Simulation summary

With rev-vdW-DF2, we obtain for orthorhombic MoNb2WSe8 (Pmm2) a formation enthalpy of -0.7 eV/atom.
With HSE06, we obtain for cubic K3ScF6 (Fm-3m) a formation enthalpy of -3.4 eV/atom.
With rVV10, we obtain for monoclinic NiSbSe4 (C2/m) a formation enthalpy of -0.1 eV/atom.
Calculations on PdGeTe4 (P2/m) with r2SCAN+D3(BJ) yield a formation enthalpy of -0.1 eV/atom.
Calculations on monoclinic Mg3Zn2CdS3Se3 (Cm) with r2SCAN yield a formation enthalpy of -1.2 eV/atom.
Calculations on stannite-type Cu2CdSnTe4 with BEEF-vdW yield a formation enthalpy of -0.2 eV/atom.
Calculations on cubic Sb4SiSe8 (F-43m) with r2SCAN yield a formation enthalpy of -0.3 eV/atom.
Calculations on rhombohedral In2Ga3P4Sb (R3m) with r2SCAN yield a formation enthalpy of -0.3 eV/atom.
With HSE06, we obtain for Ag3In5 (Cm) a formation enthalpy of 0.0 eV/atom.
Calculations on MnOBr (Pmmn) with rVV10 yield a formation enthalpy of -1.4 eV/atom.
With SevenNet-l3i5 (machine-learned potential), we obtain for rhombohedral Sn2LaTaO6 (R-3) a formation enthalpy of -2.3 eV/atom.
Calculations on rhombohedral Cd5SSeTe3 (R3m) (R3m atomic arrangement with 21% mixed pairs) with TM (remark: doubtful: it includes the strain energy of another functional's geometry) yield a formation enthalpy of -0.4 eV/atom.
With r2SCAN, we obtain for orthorhombic BiScO3 (Pcca) a formation enthalpy of -2.5 eV/atom.
Calculations on monoclinic SnGe12Pb3 (Pm) with vdW-DF-cx (remark: doubtful: it includes the strain energy of another functional's geometry) yield a formation enthalpy of 0.1 eV/atom.
With PET-OMat-S (machine-learned potential), we obtain for orthorhombic Y2ScGaN4 (Pmm2) a formation enthalpy of -1.3 eV/atom.
Calculations on cubic Zn3CuSe4 (P-43m) with PBEsol yield a formation enthalpy of -0.5 eV/atom.
With r2SCAN, we obtain for Zr3MoC4 (R-3m) a formation enthalpy of -0.8 eV/atom.
Calculations on hexagonal TiNi3Ge2 (P6_3/mmc) with TM (remark: doubtful: it includes the strain energy of another functional's geometry) yield a formation enthalpy of -0.5 eV/atom.
Calculations on triclinic Pt2NiPdTe8 (P-1) with r2SCAN+rVV10 yield a formation enthalpy of -0.4 eV/atom.
Calculations on rhombohedral NaUS4 (R-3m) with SevenNet-l3i5 (machine-learned potential) yield a formation enthalpy of -0.9 eV/atom.
Calculations on NbMnC (P-62m) with TM yield a formation enthalpy of -0.4 eV/atom.
With PET-OMat-S (machine-learned potential), we obtain for ZnPt4Ni2Pd2 (Imm2) a formation enthalpy of -0.2 eV/atom.
With r2SCAN+rVV10, we obtain for tetragonal AgAlOSe (P4/nmm) a formation enthalpy of -1.1 eV/atom.
Calculations on orthorhombic LiHS (Pmc2_1) with PET-OMAD-S+D3(BJ) (machine-learned potential) yield a formation enthalpy of -0.9 eV/atom. Experimentally, LiHS (phase not stated) has a formation enthalpy of -60.1 kcal/mol (298 K).
With PBEsol, we obtain for tetragonal UNi2P2 (P4/nmm) a formation enthalpy of -0.8 eV/atom.
With HSE06, we obtain for orthorhombic Ta2P (Pnma) (remark: doubtful: it includes the strain energy of another functional's geometry) a formation enthalpy of -0.8 eV/atom.
Calculations on rhombohedral SbScO3 (R3m) with PBEsol yield a formation enthalpy of -2.5 eV/atom.
With HSE06, we obtain for Sc2InS (R3m) (remark: doubtful: it includes the strain energy of another functional's geometry) a formation enthalpy of -1.2 eV/atom.
Calculations on tetragonal CoSi4O10 (P4/ncc) with BEEF-vdW yield a formation enthalpy of -2.3 eV/atom.
Calculations on Ru2CoAl (P4/mmm) with optPBE-vdW yield a formation enthalpy of -0.2 eV/atom.
Calculations on orthorhombic VIrRhCo (Pmmm) with r2SCAN yield a formation enthalpy of -0.3 eV/atom.
With rMS-RPBEl, we obtain for rhombohedral Fe3CuSi4 (R3) (remark: doubtful: it includes the strain energy of another functional's geometry) a formation enthalpy of -0.3 eV/atom.